r2SCAN ΔSCF on r2SCAN+rVV10 geometries run on Ir(111) (clean surface), Cl atom (in Cl3MoO; bonded to Mo, and to Ir of the surface; Cl-Mo 2.51 Å, Cl-surface Ir 2.40 Å) of reacted MoOCl4 (split into Cl3MoO (on Ir) and Cl (on Ir)), surface concentration Γ = 0.98 nm⁻² (remark: not checked against measurements; other products may be lower) finished: Cl 2p3/2 BE shift (after adding the work function of the surface without adsorbates, reference: Cl attached to Mo in MoOCl4 vapor) = -2.04 eV, initial-state contribution to the Cl 2p3/2 core-level shift relative to Cl bonded to Mo in gas-phase MoOCl4, with the work function of the adsorbate-free surface added = 0.34 eV, final-state contribution to the Cl 2p3/2 core-level shift relative to Cl bonded to Mo in gas-phase MoOCl4, with the work function of the adsorbate-free surface added = -2.38 eV
r2SCAN ΔSCF on r2SCAN+rVV10 geometries run on am-SiO2 with a surface concentration of 4.1 Si-CH3 moieties per nm², Cl atom (bonded to Si of the surface) of reacted SiCl4 (split into Cl3Si (on O) and Cl (on Si)), surface concentration Γ = 0.69 nm⁻² (remark: not checked against measurements; one small patch, and a learned potential made the glass; other products may be lower) finished: ΔE_B(Cl 2p3/2) relative to Si-bonded Cl in SiCl4 gas = -1.51 eV, Cl 2p3/2 binding-energy shift excluding final-state relaxation, relative to Cl bound to Si in gaseous SiCl4 = -0.92 eV, final-state term of ΔBE(Cl 2p3/2) vs. gas-phase SiCl4 (reference Cl bonded to Si) = -0.59 eV
PBEsol ΔSCF on r2SCAN+rVV10 geometries run on bare α-Al2O3(0001), Cl atom (in Cl2HSi; bonded to Si, and to Al of the surface; one of 2 alike) of reacted SiHCl3 (split into Cl2HSi (on Al and O) and Cl (on Al)), coverage 0.73 per nm² (remark: not checked against measurements; other products may be lower) finished: ΔE_B(Cl 2p3/2) relative to Si-bonded Cl in SiHCl3 gas = -0.73 eV
PBEsol ΔSCF on r2SCAN+rVV10 geometries run on non-crystalline HfO2 carrying 6.7 OH per nm² of surface, Cl atom (in C3H7Cl2Si; bonded to Si; one of 2 alike) of reacted Si(nPr)Cl3 (split into C3H7Cl2Si (on O) and Cl (on Hf)), surface concentration Γ = 0.84 nm⁻² (remark: not checked against measurements; one small patch, and a learned potential made the glass; other products may be lower) finished: core-level Cl 2p3/2 binding-energy shift (relative to Cl bonded to Si in gaseous Si(nPr)Cl3) = -1.57 eV
r2SCAN ΔSCF on r2SCAN+rVV10 geometries run on TiN(100) (clean surface), Cl atom (bonded to Si, and to Ti of the surface; one of 4 alike) of intact adsorbed SiCl4, surface concentration Γ = 0.86 nm⁻² (remark: not checked against measurements; at best metastable, as a reacted form is lower) finished: Cl 2p3/2 BE shift (after adding the work function of the surface without adsorbates, reference: Cl attached to Si in SiCl4 vapor) = -4.36 eV, initial-state contribution to the Cl 2p3/2 core-level shift relative to Cl bonded to Si in gas-phase SiCl4, with the work function of the adsorbate-free surface added = -1.49 eV, final-state contribution to the Cl 2p3/2 core-level shift relative to Cl bonded to Si in gas-phase SiCl4, with the work function of the adsorbate-free surface added = -2.87 eV
PBEsol ΔSCF on r2SCAN+rVV10 geometries run on bare Si(100), with buckled dimers (p(2×2)), Cl atom (in Cl2MoO; bonded to Mo; Cl-Mo 2.32 Å) of reacted MoOCl4 (split into Cl2MoO (on Si) and 2 × Cl (on Si)), coverage 0.85 per nm² (remark: not checked against measurements; other products may be lower; less sure, as electrons probably drifted into a level that the hole pulls down) finished: ΔE_B(Cl 2p3/2) relative to Mo-bonded Cl in MoOCl4 gas = -1.55 eV
PBEsol ΔSCF on r2SCAN+rVV10 geometries run on Ru(0001), with a quarter layer of O in hcp hollows (2×2), Cl atom (bonded to Ru of the surface) of reacted SOCl2 (split into OS (on Ru) and 2 × Cl (on Ru)), coverage 0.99 per nm² (remark: not checked against measurements; other products may be lower) finished: Cl 2p3/2 BE shift (after adding the work function of the surface without adsorbates, reference: Cl attached to S in SOCl2 vapor) = -3.97 eV
r2SCAN ΔSCF on r2SCAN+rVV10 geometries run on bare Cu(111), Cl atom (bonded to As, and to Cu of the surface) of intact adsorbed AsCl3, coverage 1.14 per nm² (remark: not checked against measurements; at best metastable, as a reacted form is lower) finished: Cl 2p3/2 BE shift (after adding the work function of the surface without adsorbates, reference: Cl attached to As in AsCl3 vapor) = -2.83 eV, initial-state contribution to the Cl 2p3/2 core-level shift relative to Cl bonded to As in gas-phase AsCl3, with the work function of the adsorbate-free surface added = 0.28 eV, final-state contribution to the Cl 2p3/2 core-level shift relative to Cl bonded to As in gas-phase AsCl3, with the work function of the adsorbate-free surface added = -3.11 eV
r2SCAN ΔSCF on r2SCAN+rVV10 geometries run on bare Mo(110), Cl atom (in Cl3Mo; bonded to Mo, and to 3 Mo of the surface) of the adsorbed product of the step MoCl4* → MoCl3* + Cl* (earlier: MoCl5 dissociates at its bond to Cl), coverage 0.89 per nm² (remark: not checked against measurements; the product may have lower forms) finished: Cl 2p3/2 BE shift (after adding the work function of the surface without adsorbates, reference: Cl attached to H in HCl vapor) = -3.19 eV, initial-state contribution to the Cl 2p3/2 core-level shift relative to Cl bonded to H in gas-phase HCl, with the work function of the adsorbate-free surface added = 1.18 eV, final-state contribution to the Cl 2p3/2 core-level shift relative to Cl bonded to H in gas-phase HCl, with the work function of the adsorbate-free surface added = -4.37 eV
r2SCAN ΔSCF on r2SCAN+rVV10 geometries run on RuAl(110) (clean surface), Cl atom (in Cl3OW; bonded to W, and to Ru of the surface) of reacted WOCl4 (split into Cl3OW (on Al and Ru) and Cl (on Al and Ru)), surface concentration Γ = 1.00 nm⁻² (remark: not checked against measurements; other products may be lower) finished: Cl 2p3/2 BE shift (after adding the work function of the surface without adsorbates, reference: Cl attached to W in WOCl4 vapor) = -2.15 eV, initial-state contribution to the Cl 2p3/2 core-level shift relative to Cl bonded to W in gas-phase WOCl4, with the work function of the adsorbate-free surface added = 0.36 eV, final-state contribution to the Cl 2p3/2 core-level shift relative to Cl bonded to W in gas-phase WOCl4, with the work function of the adsorbate-free surface added = -2.51 eV
HSE06 ΔSCF on r2SCAN+rVV10 geometries run on NH2/NH-terminated β-Si3N4(0001) with 6.0 NH2 nm⁻² and 6.0 NH nm⁻², Cl atom (in Cl2H2NZr; bonded to Zr; accepting an H bond from N; Cl-Zr 2.52 Å) of the adsorbed product of the step N-ZrCl3* + NH3 → N-ZrCl2(NH2)* + HCl (earlier: ZrCl4 binds at N-H and loses Cl as HCl), surface concentration Γ = 0.67 nm⁻² (remark: not checked against measurements; the product may have lower forms) finished: ΔE_B(Cl 2p3/2) relative to Zr-bonded Cl in ZrCl4 gas = -4.14 eV
r2SCAN ΔSCF on r2SCAN+rVV10 geometries run on Rh(111) (clean surface), Cl atom (bonded to Si, and to Rh of the surface) of intact adsorbed SiCl2, surface concentration Γ = 1.01 nm⁻² (remark: not checked against measurements; at best metastable, as a reacted form is lower) finished: Cl 2p3/2 BE shift (after adding the work function of the surface without adsorbates, reference: Cl attached to Si in SiCl2 vapor) = -2.25 eV, initial-state contribution to the Cl 2p3/2 core-level shift relative to Cl bonded to Si in gas-phase SiCl2, with the work function of the adsorbate-free surface added = 0.63 eV, final-state contribution to the Cl 2p3/2 core-level shift relative to Cl bonded to Si in gas-phase SiCl2, with the work function of the adsorbate-free surface added = -2.88 eV
PBEsol ΔSCF on r2SCAN+rVV10 geometries run on clean C54-TiSi2(001) slab, Cl atom (bonded to Si; Cl-Si 2.09 Å) of intact adsorbed Si2Cl6, surface concentration Γ = 0.64 nm⁻² (remark: not checked against measurements; the thin slab distorts; the surface is metastable, as it has a lower form; partly dissociated, with a bond stretched by over 18%; at best metastable, as a reacted form is lower; a bond of the surface opens) finished: Cl 2p3/2 BE shift (after adding the work function of the surface without adsorbates, reference: Cl attached to Si in Si2Cl6 vapor) = -3.52 eV
r2SCAN ΔSCF on r2SCAN+rVV10 geometries run on bare monoclinic ZrO2(-111), Cl atom (in AlCl2; bonded to Al, and to Zr of the surface) of reacted AlCl3 (split into AlCl2 (on O and Zr) and Cl (on Zr)), coverage 0.75 per nm² (remark: not checked against measurements; other products may be lower) finished: ΔE_B(Cl 2p3/2) relative to Al-bonded Cl in AlCl3 gas = -2.13 eV, Cl 2p3/2 binding-energy shift excluding final-state relaxation, relative to Cl bound to Al in gaseous AlCl3 = -0.59 eV, final-state term of ΔBE(Cl 2p3/2) vs. gas-phase AlCl3 (reference Cl bonded to Al) = -1.54 eV
PBEsol ΔSCF on r2SCAN+rVV10 geometries run on 4H-SiC(0001) slab with one H atom bonded to each top-layer Si atom, Cl atom (in Cl3Hf; bonded to Hf; Cl-Hf 2.29 Å; one of 2 alike) of the adsorbed product of the step Si-H* + HfCl4 → Si-HfCl3* + HCl, surface concentration Γ = 1.02 nm⁻² (remark: not checked against measurements; the product may have lower forms) finished: ΔE_B(Cl 2p3/2) relative to Hf-bonded Cl in HfCl4 gas = -1.56 eV
PBEsol ΔSCF on r2SCAN+rVV10 geometries run on bare bixbyite In2O3(111), Cl atom (in ClMoO2; bonded to Mo) of the adsorbed product of the step MoO2Cl2 → MoO2Cl* + Cl*, coverage 0.56 per nm² (remark: not checked against measurements; the product may have lower forms) finished: ΔE_B(Cl 2p3/2) relative to Mo-bonded Cl in MoO2Cl2 gas = -1.41 eV